r²SCAN+D4 predicts that IrTeCl (P-3, trigonal) has a ρ_calc of 8.20 g/cm³ and an energy relative to competing phases of 89 meV/atom. r2SCAN meta-GGA gives TaNbC (P3m1, trigonal) a net magnetic moment μ of 0.00 μB per atom. r2SCAN meta-GGA gives BaEuSi4 (P-3m1, trigonal) a ΔHf of -0.47 eV atom⁻¹. r²SCAN+rVV10 predicts that CsNiI3 (Pm-3m, cubic) has a largest local moment of 1.31 μB, a net magnetization of 0.00 T and a FM stabilisation energy against the most favourable competing order of -274 meV per magnetic atom.